DFT results

| Crystal | Space group | System | Method | Remark | E_surf [J m⁻²] |
|---|---|---|---|---|---|
| PRuSb (110) surface | Pmn2_1, #31 | 10.6 Å film | HSE06 | doubtful: it includes the strain energy of another functional's geometry | 1.41 |
| NaCl-type GdP (110) surface | - | 10.0 Å film | PBEsol | - | 1.58 |
| Cu2InS2Se (010) surface | Cc, #9 | 17.4 Å film | HSE06 | doubtful: it includes the strain energy of another functional's geometry | 0.48 |
| MgAuZn2 | I-4m2 | (100) surface, 12.2 Å film | rev-vdW-DF2 | doubtful: it includes the strain energy of another functional's geometry | 1.02 |
| intermetallic VPtGa (110) surface | I4mm, #107 | 9.8 Å film | HSE06 | doubtful: it includes the strain energy of another functional's geometry | 1.85 |
| double perovskite O6Sr2TaY (010) surface | - | 5.9 Å film | HSE06 | - | 1.08 |
| intermetallic CaAl4 (100) surface | I4/mmm, #139 | 8.6 Å film | PBEsol+D4 | - | 1.04 |
| ZrTiSiGe | Pm | (010) surface, 16.6 Å film | r2SCAN | - | 1.68 |
| cesium lead bismuth chloride (CsPbBiCl6) | P312, #149 | (11-20)-oriented surface, 7.3 Å film | PBEsol | - | 0.11 |
| intermetallic MgHf2Ir3 (110) surface | P4/mmm, #123 | 8.9 Å film | PBEsol | - | 1.97 |
| intermetallic Sc5Ag4Zn (101) surface | P4/mmm, #123 | 9.9 Å film | PBEsol | - | 1.59 |
| Au3Ag3Al2 | P-62m | (10-10) surface, 12.5 Å film | r2SCAN | doubtful: it includes the strain energy of another functional's geometry | 1.11 |
| strontium palladium phosphide (SrPdP) | P6_3/mmc, #194 | (11-20)-oriented surface, 6.1 Å film | r2SCAN+SOC | doubtful: it includes the strain energy of another functional's geometry | 1.13 |
| Ta3Mo | Imma | (001) surface, 9.2 Å film | PBEsol | - | 2.69 |
| silver selenide (Ag5Se) | P-62m, #189 | (10-10)-oriented surface, 8.7 Å film | PBEsol | - | 0.84 |
| NiCuAl3 | R3m | (11-20) surface, 5.5 Å film | r2SCAN | - | 1.44 |
| niobium silver tin carbide (Nb4AgSnC2) | P-6m2, #187 | (11-20)-oriented surface, 7.9 Å film | PET-MAD-S 1.6 (machine-learned potential) | - | 2.21 |
| intermetallic AuCu3 (100) surface | I4/mmm, #139 | 5.6 Å film | r2SCAN | - | 1.52 |
| barium ruthenium oxide (BaRu2O8) | C2/m, #12 | (110)-oriented surface, 9.4 Å film | HSE06 | doubtful: it includes the strain energy of another functional's geometry | 0.00 |
| intermetallic Mn5Fe2Ni3 (110) surface | P4/mmm, #123 | 8.0 Å film | SevenNet-l3i5 (machine-learned potential) | - | 1.42 |
| S2SeZn3 (110) surface | Cmc2_1, #36 | 3.8 Å film | r2SCAN | - | 0.37 |
| intermetallic Nb2MoNi (110) surface | P4/mmm, #123 | 9.1 Å film | LDA | doubtful: it includes the strain energy of another functional's geometry | 2.54 |
| ruthenium palladium oxide (RuPdO4) | Cmmm, #65 | (100)-oriented surface, 9.5 Å film | r2SCAN+rVV10 | doubtful: it includes the strain energy of another functional's geometry | 1.73 |
| pseudo-scheelite CsIO4 (001) surface | - | 14.4 Å film | r2SCAN | - | 0.12 |
| lanthanum iridium arsenide (LaIrAs2) | R-3m, #166 | (11-20)-oriented surface, 10.2 Å film | PET-OMat-S (machine-learned potential) | - | 0.96 |
| hafnium titanium carbide (HfTiC2) | Pmmn, #59 | (100)-oriented surface, 9.5 Å film | PBEsol | - | 3.83 |
| intermetallic CoCu2 (001) surface | P2/m, #10 | 6.2 Å film | PBEsol | - | 2.14 |
| manganese silicide (Mn5Si) | P-62m, #189 | (10-10)-oriented surface, 3.7 Å film | r2SCAN | doubtful: the cell isn't fully relaxed | 1.03 |
| intermetallic V2MoRu3 (101) surface | P4/mmm, #123 | 11.1 Å film | HSE06 | doubtful: it includes the strain energy of another functional's geometry | 2.27 |
| intermetallic MgLaPt (100) surface | P4/nmm, #129 | 8.4 Å film | r2SCAN | - | 0.93 |
| tantalum tungsten nitride (TaWN2) | P3m1, #156 | (11-20)-oriented surface, 4.5 Å film | HSE06 | doubtful: it includes the strain energy of another functional's geometry | 1.29 |
| zirconium nitride (Zr3N) | R-3c, #167 | (10-10)-oriented surface, 8.1 Å film | r2SCAN+D3(BJ)-ATM | - | 2.25 |